DFT results

Q: What does DFT (r2SCAN) give for hydrogen interstitial (H_i) in low-density amorphous InGaZnO<sub>4</sub>, density 5.24 g/cc (in charge state +1, bonded as H–O(In)3 with O–In distances 2.14, 2.38, 2.44 Å, next O 1.66 Å from H) (remark: a learned potential made the glass; this method's wavenumbers just missed their lab check)?
A: The harmonic O–H stretch wavenumber is 2981 cm^-1, the oxygen–hydrogen bond length is 1.002 Å and the net Bader charge of H is 0.61 e.